- ZnTe (zinc telluride) (F-43m, No. 216), under uniaxial tension along [111], all other stress components relaxed: RPBE Cauchy stress at 12.5% tensile strain 5.06 GPa, Cauchy stress at 15% tensile strain 4.34 GPa
- one Se atom on free-standing monolayer h-BN with a six-atom hole (one ring) whose 6 rim atoms each carry one H: rev-vdW-DF2 on r²SCAN+rVV10 geometries (remark: barely checked against measurements; a lower state that displaces an atom of the sheet isn't counted) Eb (most stable site, vs. free atom, positive when bound) 0.89 eV, ΔE vs a pristine-sheet adatom (deepest site) -0.22 eV